LAK on r²SCAN geometries predicts that a Zn atom (bonded to 4 O; 3.19 Å from the defect) at an O vacancy holding one H (charge -1; as H on metal; the missing O was bonded to 4 Zn; nearest metals Zn at 1.1 Å, Zn at 1.6 Å, Zn at 2.2 Å, Zn at 3.2 Å and Zn at 3.3 Å) in amorphous phase of In-Ga-Zn-O with 1:1:4 cation stoichiometry (remark: such values missed their lab check; a learned potential made the glass; metals trap two of the electrons, and in HSE06 such forms are almost never as stable as charge +1; includes a lasting rearrangement of the glass) has a ⁶⁷Zn quadrupole coupling C_Q (eQV_zz/h) of 21.5 MHz.
DFT (r2SCAN) gives a Zn atom (bonded to 4 O; 3.37 Å from the defect) at interstitial H (charge +1; as a hydroxyl; nearest metals Zn at 2.4 Å, Zn at 2.5 Å, In at 2.5 Å, Zn at 2.5 Å and Ga at 2.6 Å) in amorphous phase of In-Ga-Zn-O with 5:1:6 cation stoichiometry (remark: such values missed their lab check; a learned potential made the glass) a ⁶⁷Zn quadrupole coupling C_Q (eQV_zz/h) of 13.7 MHz and a quadrupole asymmetry parameter η of 0.71.
LAK on r²SCAN geometries predicts that a Zn atom (bonded to 5 O at 1.92 to 2.17 Å) in amorphous phase of In-Ga-Zn-O with 3:1:1 cation stoichiometry (defect-free, quenched sample 1) (remark: such values missed their lab check; a learned potential made the glass) has a ⁶⁷Zn quadrupole coupling C_Q (eQV_zz/h) of 28.1 MHz.
LAK on r²SCAN geometries gives a Zn atom (bonded to 4 O at 1.97 to 2.00 Å) (the higher in coupling of 2 such) in amorphous In-Zn-O with In:Zn = 1:3 (defect-free, quenched sample 1) (remark: such values missed their lab check; a learned potential made the glass) a ⁶⁷Zn quadrupole coupling C_Q (eQV_zz/h) of 13.4 MHz.
LAK on r²SCAN geometries predicts that a Zn atom (bonded to 4 O at 1.87 to 2.10 Å) in InGaZnO4 in a low-density amorphous state at 5.53 g/cm³ (defect-free, quenched sample 1) (remark: such values missed their lab check; a learned potential made the glass; the sign means little, as η is near 1) has a ⁶⁷Zn quadrupole coupling C_Q (eQV_zz/h) of 27.0 MHz.
HSE06 on r²SCAN geometries gives a Zn atom (neighbours O at 1.98, 2.06, 2.09 and 2.19 Å; H at 1.81 Å; nearest metal In at 3.15 Å; 1.81 Å from the defect) at interstitial H (charge -1; as H on metal; nearest metals Zn at 1.8 Å, In at 1.9 Å, Ga at 2.9 Å, Zn at 3.1 Å and In at 3.1 Å) in amorphous phase of In-Ga-Zn-O with 3:2:1 cation stoichiometry (remark: such values missed their lab check; a learned potential made the glass; usually not the lowest form at this charge; the sign means little, as η is near 1) a ⁶⁷Zn quadrupole coupling C_Q (eQV_zz/h) of 6.3 MHz and a quadrupole asymmetry parameter η of 0.99.
LAK on r²SCAN geometries gives a Zn atom (bonded to 5 O; to 4 O without the defect; 2.65 Å from the defect) at interstitial H (charge -1; as a hydroxyl; nearest metals Ga at 2.4 Å, Ga at 2.5 Å, Zn at 2.6 Å, Zn at 2.7 Å and In at 2.8 Å) in amorphous phase of In-Ga-Zn-O with 1:3:2 cation stoichiometry (remark: such values missed their lab check; a learned potential made the glass; metals trap two of the electrons, and in HSE06 such forms are almost never as stable as charge +1) a ⁶⁷Zn quadrupole coupling C_Q (eQV_zz/h) of 17.6 MHz.
HSE06 on r²SCAN geometries gives a Zn atom (bonded to 4 O; to 5 O without the defect; 3.85 Å from the defect) at an O vacancy (charge 0; the missing O was bonded to 2 Ga and 1 Zn; nearest metals Ga at 1.6 Å, Ga at 1.6 Å, Zn at 2.9 Å, Zn at 3.4 Å and Zn at 3.4 Å) in amorphous Ga-Zn oxide (Ga:Zn = 1:2) (remark: such values missed their lab check; a learned potential made the glass; includes a lasting rearrangement of the glass) a ⁶⁷Zn quadrupole coupling C_Q (eQV_zz/h) of -25.5 MHz.
HSE06 on r²SCAN geometries predicts that a Zn atom (bonded to 3 O; to 4 O without the defect; 2.58 Å from the defect) at an O vacancy holding two H (charge +2; as one H on metal and a hydroxyl; the missing O was bonded to 2 Ga and 2 Zn; nearest metals Ga at 1.8 Å, Zn at 2.6 Å, Zn at 2.9 Å, Ga at 3.0 Å and Zn at 3.1 Å) in amorphous Ga-Zn oxide (Ga:Zn = 1:1) (remark: such values missed their lab check; a learned potential made the glass) has a ⁶⁷Zn quadrupole coupling C_Q (eQV_zz/h) of 51.7 MHz.
LAK on r²SCAN geometries gives a Zn atom (bonded to 4 O; 2.46 Å from the defect) at interstitial H (charge +1; as a hydroxyl; nearest metals Zn at 2.5 Å, Zn at 2.5 Å, Zn at 2.5 Å, Ga at 3.2 Å and Ga at 3.2 Å) in amorphous phase of In-Ga-Zn-O with 1:2:1 cation stoichiometry (remark: such values missed their lab check; a learned potential made the glass) a ⁶⁷Zn quadrupole coupling C_Q (eQV_zz/h) of -24.6 MHz.
LAK on r²SCAN geometries predicts that a Zn atom (bonded to 4 O at 1.92 to 2.13 Å) in amorphous In-Zn oxide (In:Zn = 1:5) (defect-free, quenched sample 1) (remark: such values missed their lab check; a learned potential made the glass) has a ⁶⁷Zn quadrupole coupling C_Q (eQV_zz/h) of 30.9 MHz.
r²SCAN with semicore states gives a Zn atom (bonded to 4 O at 1.88 to 2.17 Å) in amorphous phase of In-Ga-Zn-O with 3:1:2 cation stoichiometry (defect-free, quenched sample 5) (remark: such values missed their lab check; a learned potential made the glass) a ⁶⁷Zn quadrupole coupling C_Q (eQV_zz/h) of 40.5 MHz.
DFT (r2SCAN) predicts that a Zn atom (bonded to 5 O; 3.84 Å from the defect) at an O vacancy holding one H (charge +1; as H on metal; the missing O was bonded to 1 In, 1 Ga and 1 Zn; nearest metals Ga at 1.8 Å, Zn at 1.9 Å, In at 2.2 Å, In at 3.5 Å and Ga at 3.5 Å) in amorphous phase of In-Ga-Zn-O with 2:1:2 cation stoichiometry (remark: such values missed their lab check; a learned potential made the glass) has a ⁶⁷Zn quadrupole coupling C_Q (eQV_zz/h) of 6.4 MHz and a quadrupole asymmetry parameter η of 0.70.
HSE06 on r²SCAN geometries predicts that a Zn atom (bonded to 4 O; 3.99 Å from the defect) at interstitial H (charge +1; as a hydroxyl; nearest metals In at 2.7 Å, In at 2.8 Å, In at 2.9 Å, In at 2.9 Å and In at 3.0 Å) in amorphous phase of In-Ga-Zn-O with 2:3:1 cation stoichiometry (remark: such values missed their lab check; a learned potential made the glass) has a ⁶⁷Zn quadrupole coupling C_Q (eQV_zz/h) of 29.4 MHz.
DFT (r2SCAN) predicts that a Zn atom (bonded to 4 O at 1.91 to 2.14 Å) in amorphous phase of In-Ga-Zn-O with 2:1:1 cation stoichiometry (defect-free, quenched sample 4) (remark: such values missed their lab check; a learned potential made the glass) has a ⁶⁷Zn quadrupole coupling C_Q (eQV_zz/h) of -24.1 MHz and a quadrupole asymmetry parameter η of 0.88.
DFT (r2SCAN) gives a Zn atom (bonded to 5 O; 2.67 Å from the defect) at interstitial H (charge -1; as a hydroxyl; nearest metals Zn at 2.3 Å, Zn at 2.5 Å, Zn at 2.7 Å, In at 2.7 Å and In at 2.8 Å) in amorphous phase of In-Ga-Zn-O with 4:2:3 cation stoichiometry (remark: such values missed their lab check; a learned potential made the glass; it may ionize in a larger cell; metals trap two of the electrons, and in HSE06 such forms are almost never as stable as charge +1) a ⁶⁷Zn quadrupole coupling C_Q (eQV_zz/h) of 7.4 MHz and a quadrupole asymmetry parameter η of 0.68.